crystal; space group; system; functional; remark; result
amorphous In-Zn oxide (In:Zn = 2:1); -; "Zn atom (bonded to 4 O; 2.96 Å from the defect) at an O vacancy holding two H (charge +2; as one H on metal and a hydroxyl; the missing O was bonded to 1 In and 2 Zn; nearest metals Zn at 1.7 Å, In at 2.1 Å, Zn at 2.5 Å, In at 3.4 Å and In at 3.5 Å)"; DFT (r2SCAN); "such values missed their lab check; a learned potential made the glass"; "⁶⁷Zn quadrupolar coupling constant C_Q -26.5 MHz; ηQ 0.23"
MgZn3Se4; P-43m; interstitial Cu, an ordered alloy, with the pure elements as reservoirs; rev-vdW-DF2 with HSE06 band edges; "a lower state may be missing; not checked against measurements"; "E_form (EF at midgap) 1.12 eV; defect charge state q (EF at midgap) 1 e"
isolated Pt adatom on Mg(0001); -; -; transition-state theory on RPBE; "the same calculation in r2SCAN+rVV10 missed its lab check on barriers; the adatom is metastable, as it's lower once it enters or rearranges the surface; the prefactor is assumed, and may be tenfold off"; "atomic exchange rate per path, adatom with surface atom, at 25 °C 2.9e+08 s⁻¹; atomic exchange rate per path, adatom with surface atom, at 100 °C 2.7e+09 s⁻¹; atomic exchange rate per path, adatom with surface atom, at 250 °C 3.7e+10 s⁻¹; atomic exchange rate per path, adatom with surface atom, at 400 °C 1.7e+11 s⁻¹"
C on Si's site near the interface of SiO2 on 4H-SiC(11-20); -; 4.8 Å into the amorphous SiO2 from interface 2, at a site bonded to 4 O, Fermi level at the VBM of 4H-SiC, against graphite and Si; DFT (r2SCAN); "one site in one model; not checked against measurements"; E^f (q = 0) 6.44 eV
gallium arsenide; -; H–Mg defect pair (H(i)–Mg(Ga)), charge -1, spin 1/2, about Cs symmetry, nucleus: Ga with 4 As at 2.44 to 2.46 Å, 7.95 Å from the atom with the most spin; hybrid DFT (HSE06); "this charge is never the stable one; not fully relaxed; the isotropic part lacks core polarization"; "⁶⁹Ga A-tensor eigenvalue of least magnitude 167 MHz; intermediate-magnitude principal value of the ⁶⁹Ga hyperfine tensor 169 MHz; principal value of A(⁶⁹Ga) with the greatest magnitude 185 MHz"
ordered AlSb0.125As0.875; F-43m; Pd incorporated on the Al sublattice (PdAl), an ordered alloy, on the 16e site with 3 As + 1 Sb neighbours at a mean 2.49 Å; DD-RSH-CAM; a lower state may be missing; PL FWHM (300 K, hole capture, initial charge -1) 0.25 eV
niobium diboride; P6/mmm; V_Nb–Cl complex, Cl next to 10 B and 2 Nb, including the vacancy's formation, Cl taken from Cl2 gas, removed Nb referred to the pure element; DFT (r2SCAN); "not checked against measurements; the real crystal is probably full of vacancies, unlike this ideal one"; "E_sol (no ZPE) 7.58 eV; heat of solution with zero-point correction 7.61 eV"
(0001)-oriented β-Si3N4 with 6.0 NH2 and 6.0 NH surface species per nm²; -; "band of the scissor of NH2 bonded to Si (mixed with the scissor of NH2 bonded to Hf; 3 modes per cell) at the reacting site before the step N-H* + N-Hf(NH2)3* → (N)2Hf(NH2)2* + NH3 (earlier: HfCl4 binds at N-H and loses Cl as HCl, then NH3 replaces the grafted group's Cl with NH2, releasing HCl (three times)), 1.5 nm² cell"; DFT (PBEsol); such values missed their lab check in r2SCAN+rVV10; intensity-weighted band centre (harmonic) 1507 cm-1
free-standing (001) slab of polar orthorhombic (Pca21) ZrO2 with 6 cation layers; -; polar axis c, with 2 HCl taken up on each face per 27 Å² cell, faces named by its polarization as cut; HSE06 on r²SCAN+rVV10 geometries; "not checked against measurements; the film left that phase as it relaxed, and what it became depends on the search; rough, as the bare film leaves this phase"; energy of adsorption on the initially bare film, per HCl (negative when energetically favoured) -1.147 eV
[Bi(H3SiO4)(OH)(H2O)5]⁺(aq); -; "distorted pentagonal bipyramidal, singlet, ligand bound by 1 O, protonated at O ×3; ligand, in any protonation state: silicate"; ωB97M-V/SMD//B3LYP-D4 with no outer waters; -; "IAO partial charge of Bi 1.75 e; IAO charge on the H3SiO4 ligand -0.57 e; mean IAO partial charge on the H₂O ligands 0.08 e; hydroxide ligand IAO charge -0.57 e; charge of the most positive hydrogen atom in the intrinsic atomic orbital basis 0.429 e"
interstitial Rh in amorphous ZnSnO3; -; charge -1, Fermi level at mid-gap, mean over cells' lowest sites; DD-PBE0 on r²SCAN geometries; "not checked against measurements; a learned potential made the glass; charge or spin leaves the guest in some cells; an electronic state is unsure"; incorporation energy relative to an isolated Rh atom -1.31 eV
monoclinic hafnium oxide; -; vacancy–Si defect pair (VHf–SiHf), charge -3, C1 symmetry; RPBE at r²SCAN's lattice; -; average distance between the defect Si atom and 2 neighboring O atoms 1.593 Å
vacancy-compensated Ca-doped Pca2₁ ZrO2, Ca on 6.25% of cation sites and vacancies on 3.12% of O sites; -; (001) film at 0% biaxial strain, one quasi-random Zr30Ca2O62 cell; r²SCAN+rVV10; the polar phase is strongly distorted; "cell volume per cation 34.12 Å3; d_polar, anion average, referenced to fluorite sites 0.180 Å; average biaxial film stress σf (compressive negative) 0.0 GPa"
gas-phase reaction of RhCl3 with H2O giving the oxidative-addition product RhH(OH)Cl3; -; -; ωB97X-D3(BJ); -; "bond distance d(O–H) (reactant 2, reacting bond) 0.96 Å; second-reactant Mayer bond order for the O–H bond that undergoes reaction 1.00; charge on the oxygen centre in the second reactant by Hirshfeld partitioning -0.33 e"
the gas-phase ion-pair formation e⁻ + CoCp(NMe3) → Co(NMe3)⁺ + Cp⁻ + e⁻; -; -; ωB97M-V//ωB97X-D3(BJ); not checked against measurements; thermochemical threshold Eth(0 K) 7.35 eV
amorphous phase of In-Ga-Zn-O with 1:3:6 cation stoichiometry; -; "O atom (of a hydroxyl; neighbours In at 2.10 Å (which has 5 O), Zn at 2.26 Å (5 O), In at 2.28 Å (5 O); H at 0.990 Å; 0.99 Å from the defect) at an O vacancy holding two H (charge +2; as one H on metal and a hydroxyl; the missing O was bonded to 3 In and 1 Zn; nearest metals In at 2.2 Å, In at 2.4 Å, Zn at 2.5 Å, In at 3.1 Å and In at 3.2 Å)"; DFT (r2SCAN); "not checked against measurements; a learned potential made the glass; without the cell's charged background, about 0.2 eV higher per unit of positive charge; with the core hole its sign may differ"; "initial-state contribution to the O 1s binding energy shift from the average over O atoms in the defect-free film 0.71 eV; initial-state O 1s core-level binding energy shift relative to the same atom in the defect-free structure 1.24 eV"